DFT results

formula; symmetry; method; remark; energy of mixing from WMo2ReSe8 and WHf2ReSe8 in the Pmm2 structure [meV/atom]
WHfMoReSe8; Pmm2; r2SCAN+rVV10; doubtful: it includes the strain energy of another functional's geometry; 40.39